First-principles data

| Crystal | Symmetry | Case | Method | Shortest N-Cu interatomic distance [Å] |
|---|---|---|---|---|
| Cu | Fm-3m | F-N pair (F on Cu's site and interstitial N), 108-site supercell, 3.46 Å apart, sharing 1 host neighbour, N beside 6 Cu | DFT-r2SCAN | 1.89 |